DFT results

Within GGA-PBE, Al₅InWO₁₂ (space group P1) (-0.5% biaxial strain in the (001) plane) is found to have a total energy per atom referenced to zero strain of 0.477 meV/atom and an average in-plane stress (σxx + σyy)/2 (tensile > 0) of -1.349 GPa. Cd2STe (space group P3m1) (+0.75% biaxial strain in the (0001) plane) was studied in GGA-PBEsol, where its total energy per atom referenced to zero strain equals 0.665 meV/atom and its average in-plane stress (σxx + σyy)/2 (tensile > 0) equals 0.587 GPa. Mg₃CTe (space group Pm3̄m) (+2.4% biaxial strain in the (001) plane, other dimensions held) was studied in GGA-PBEsol, where its total energy per atom referenced to zero strain equals 10.31 meV/atom and its average in-plane stress (σxx + σyy)/2 (tensile > 0) equals 3.681 GPa. chlorargyrite (AgCl) (-3% biaxial strain in the (110) plane) was studied in PBE+D3(BJ), where its total energy per atom referenced to zero strain equals 4.432 meV/atom and its average in-plane stress (σxx + σyy)/2 (tensile > 0) equals -1.127 GPa. MgHgZn₂S₄ (space group P3m1) (-1.2% biaxial strain in the (0001) plane) was studied in PET-OMat-S (machine-learned potential), where its total energy per atom referenced to zero strain equals 2.089 meV/atom and its average in-plane stress (σxx + σyy)/2 (tensile > 0) equals -1.258 GPa. BaSrHfTiO₆ (space group Cm) (-2% uniaxial strain along [001]) was studied in PET-MAD-S 1.6 (machine-learned potential), where its total energy per atom referenced to zero strain equals 4.349 meV/atom and its axial stress under uniaxial loading (tensile positive) equals -5.286 GPa. Within WC, Cs2HgF4 (space group I4/mmm) (+3% biaxial strain in the (001) plane, other dimensions held) is found to have a total energy per atom referenced to zero strain of 6.625 meV/atom and an average in-plane stress (σxx + σyy)/2 (tensile > 0) of 1.505 GPa. Mg5ZnO6 (space group P31m) (+0.75% shear strain between [11-20] and [0001]) was studied in MACE-MPA-0+D3(BJ) (machine-learned potential), where its total energy per atom referenced to zero strain equals 0.103 meV/atom and its shearing stress equals 0.374 GPa. Within Stillinger-Weber (force field), Hg₂STe (space group P4̄m2) (-0.5% biaxial strain in the (001) plane) is found to have a total energy per atom referenced to zero strain of 0.219 meV/atom and an average in-plane stress (σxx + σyy)/2 (tensile > 0) of -0.239 GPa. Within LDA+SOC, WS₂ (space group P6₃/mmc) (+4.5% uniaxial strain along [1-100]) is found to have a total energy per atom referenced to zero strain of 24.49 meV/atom and an axial stress under uniaxial loading (tensile positive) of 9.833 GPa. HfZrAs3Se (space group P4mm) (+2% biaxial strain in the (110) plane) was studied in PET-OMat-S (machine-learned potential), where its total energy per atom referenced to zero strain equals 11.23 meV/atom and its average in-plane stress (σxx + σyy)/2 (tensile > 0) equals 4.363 GPa. Ga₂BAs₃ (space group P3m1) (+2.4% biaxial strain in the (10-10) plane) was studied in GGA-PBE, where its total energy per atom referenced to zero strain equals 11.22 meV/atom and its average in-plane stress (σxx + σyy)/2 (tensile > 0) equals 3.619 GPa. Within GGA-PBE, MgZnO₂ (space group P4/mmm) (+3% biaxial strain in the (001) plane, other dimensions held) is found to have a total energy per atom referenced to zero strain of 17.26 meV/atom and an average in-plane stress (σxx + σyy)/2 (tensile > 0) of 8.841 GPa. Within DFT-LDA, InBAl₂As₄ (space group Pm) (-2.4% uniaxial strain along [100], other dimensions held) is found to have a total energy per atom referenced to zero strain of 5.257 meV/atom and an axial stress under uniaxial loading (tensile positive) of -3.261 GPa. Fe₇Co (space group Cmmm) (+1.2% shear strain between [010] and [001]) was studied in PET-OMat-S (machine-learned potential), where its total energy per atom referenced to zero strain equals 0.281 meV/atom and its shearing stress equals 0.674 GPa. Zn₅S₃Se₂ (space group R3m) (-2% uniaxial strain along [1-100]) was studied in Stillinger-Weber (force field), where its total energy per atom referenced to zero strain equals 2.201 meV/atom and its axial stress under uniaxial loading (tensile positive) equals -1.673 GPa. Within PET-OMAD-S (machine-learned potential), BaSe₃ (space group P4̄2₁m) (+2.25% biaxial strain in the (001) plane, other dimensions held) is found to have a total energy per atom referenced to zero strain of 7.272 meV/atom and an average in-plane stress (σxx + σyy)/2 (tensile > 0) of 1.822 GPa. Within r²SCAN, Hf₂ZrTiO₈ (space group C222) (-0.8% uniaxial strain along [001]) is found to have a total energy per atom referenced to zero strain of 0.402 meV/atom and an axial stress under uniaxial loading (tensile positive) of -1.102 GPa. Within PET-OMAD-S (machine-learned potential), Ga₃AlN₄ (space group P3m1) (+1.6% uniaxial strain along [0001]) is found to have a total energy per atom referenced to zero strain of 2.810 meV/atom and an axial stress under uniaxial loading (tensile positive) of 5.126 GPa. Within SevenNet-0 (machine-learned potential), Ga4P2AsSb (space group Amm2) (+3% uniaxial strain along [100]) is found to have a total energy per atom referenced to zero strain of 4.487 meV/atom and an axial stress under uniaxial loading (tensile positive) of 2.054 GPa. Within SevenNet-l3i5+D3(BJ) (machine-learned potential), BiSb₃Te₆ (space group R3m) (+1% uniaxial strain along [1-100]) is found to have a total energy per atom referenced to zero strain of 0.338 meV/atom and an axial stress under uniaxial loading (tensile positive) of 0.337 GPa. BeZnSTe (space group Cm) (+1.6% biaxial strain in the (001) plane, other dimensions held) was studied in GGA-PBEsol, where its total energy per atom referenced to zero strain equals 4.341 meV/atom and its average in-plane stress (σxx + σyy)/2 (tensile > 0) equals 2.336 GPa. β-Mg₂P₂O₇ (space group C2/m) (-1.6% biaxial strain in the (001) plane) was studied in MACE-MPA-0 (machine-learned potential), where its total energy per atom referenced to zero strain equals 3.319 meV/atom and its average in-plane stress (σxx + σyy)/2 (tensile > 0) equals -3.085 GPa. quartz (SiO₂) (space group P3₂21) (-1.5% biaxial strain in the (0001) plane) was studied in GGA-PBEsol, where its total energy per atom referenced to zero strain equals 1.960 meV/atom and its average in-plane stress (σxx + σyy)/2 (tensile > 0) equals -1.242 GPa. Sn₃Si₇ (space group R3m) (-2.4% biaxial strain in the (0001) plane, other dimensions held) was studied in DFT-LDA, where its total energy per atom referenced to zero strain equals 16.72 meV/atom and its average in-plane stress (σxx + σyy)/2 (tensile > 0) equals -4.978 GPa. Within MACE-MPA-0 (machine-learned potential), SiGe₇ (space group Pmm2) (+0.5% biaxial strain in the (001) plane) is found to have a total energy per atom referenced to zero strain of 0.594 meV/atom and an average in-plane stress (σxx + σyy)/2 (tensile > 0) of 0.814 GPa. Within PET-OMat-S (machine-learned potential), HfSnO4 (space group Cmmm) (+0.5% uniaxial strain along [001]) is found to have a total energy per atom referenced to zero strain of 0.325 meV/atom and an axial stress under uniaxial loading (tensile positive) of 1.630 GPa. SrZrO3 (space group Pnma) (+2.25% biaxial strain in the (001) plane, other dimensions held) was studied in SevenNet-l3i5+D3(BJ) (machine-learned potential), where its total energy per atom referenced to zero strain equals 14.83 meV/atom and its average in-plane stress (σxx + σyy)/2 (tensile > 0) equals 7.189 GPa. Within SevenNet-0 (machine-learned potential), W₆C₅ (space group C2/m) (+1% uniaxial strain along [100]) is found to have a total energy per atom referenced to zero strain of 0.265 meV/atom and an axial stress under uniaxial loading (tensile positive) of 0.751 GPa. LiAlPI (space group P6₃mc) (+1% biaxial strain in the (0001) plane) was studied in PET-MAD-S 1.6 (machine-learned potential), where its total energy per atom referenced to zero strain equals 1.003 meV/atom and its average in-plane stress (σxx + σyy)/2 (tensile > 0) equals 0.595 GPa. TiSi₂O₆ (space group C222) (+0.75% biaxial strain in the (001) plane) was studied in MACE-MPA-0 (machine-learned potential), where its total energy per atom referenced to zero strain equals 0.571 meV/atom and its average in-plane stress (σxx + σyy)/2 (tensile > 0) equals 0.772 GPa. MoCrO₄ (space group Cmm2) (+2% uniaxial strain along [100]) was studied in MACE-MPA-0 (machine-learned potential) (remark: doubtful: it relaxed to a cell whose proportions differ from the given one's by over 8%), where its total energy per atom referenced to zero strain equals 5.463 meV/atom and its axial stress under uniaxial loading (tensile positive) equals 7.795 GPa.